{"compound": "Bi₃ClO₄PSb", "space_group": "Cm", "system": "+2.4% biaxial strain in the (001) plane, other dimensions held", "method": "CHGNet 0.3.0 (machine-learned potential)", "strain energy [meV per atom]": 7.673, "⟨σ_∥⟩ (tension positive) [GPa]": 1.989}
{"compound": "MoSi₆Ta₂", "space_group": "I4/mmm", "method": "r²SCAN", "mass density [g/cc]": 8.178, "mean NN distance [angstrom]": 2.634, "cell parameter a [angstrom]": 3.246, "cell length c [angstrom]": 24.14, "avg. NN distance at the Ta site (10 neighbors) [angstrom]": 2.679}
{"compound": "CoNi₂Pd₃", "space_group": "Amm2", "method": "LDA", "total magnetic moment per atom [μB/atom]": 0.74}
{"compound": "ordered In₀.₅Ga₀.₅P₀.₇₅As₀.₂₅", "space_group": "R3m", "system": "+1.5% uniaxial strain along [0001]", "method": "PBEsol", "strain energy [meV per atom]": 1.976, "uniaxial normal stress (compression negative) [GPa]": 1.877}